the chromium nickel gallium carbide Cr4NiGaC2 [P-6m2] (uniaxial strain ε = +1.5% along [11-20]) was studied in r2SCAN+rVV10, where its electronic DOS in a window of about ±0.2 eV centered on the Fermi energy equals 0.966 states/eV per atom.
Ti2CoAl4 intermetallic [Cm] was studied in HSE12s, where its electronic DOS in a window of about ±0.2 eV centered on the Fermi energy equals 0.374 states/eV per atom.
L10 AuCu [P4/mmm] was studied in vdW-DF3-opt2, where its electronic DOS in a window of about ±0.2 eV centered on the Fermi energy equals 0.303 states/eV per atom.
Pt2AuCu2Pd3 intermetallic [C2/m] (+3.6% uniaxial deformation along [010], cell otherwise fixed) was studied in r2SCAN, where its electronic DOS in a window of about ±0.2 eV centered on the Fermi energy equals 0.767 states/eV per atom, its total energy per atom referenced to zero strain equals 12.87 meV/atom and its applied uniaxial stress (σ > 0 for tension) equals 7.764 GPa.
the silver zirconium bismuth telluride AgZrBi2Te4 [P2/m] (at 2 GPa) was studied in MS1 (remark: doubtful), where its electronic DOS in a window of about ±0.2 eV centered on the Fermi energy equals 0.489 states/eV per atom.
Within r2SCAN+D3(BJ), KOsOBr4 [C2/m] is found to have an electronic DOS in a window of about ±0.2 eV centered on the Fermi energy of 0.848 states/eV per atom.
Within TPSS, ordered FeS0.25Te0.75 [P4mm] is found to have an electronic DOS in a window of about ±0.2 eV centered on the Fermi energy of 0.735 states/eV per atom, a spin polarisation in the vicinity of the Fermi level of 35.74 % and a largest atomic spin magnetic moment of 2.173 Bohr magnetons.
Within rev-vdW-DF2, Ge2MnTe4 [R-3m] (+1.5% isotropic strain within the (0001) plane) is found to have an electronic DOS in a window of about ±0.2 eV centered on the Fermi energy of 0.515 states/eV per atom, a spin polarisation in the vicinity of the Fermi level of 22.91 %, a largest atomic spin magnetic moment of 3.335 Bohr magnetons and an average in-plane normal stress (+ tensile, − compressive) of 1.084 GPa.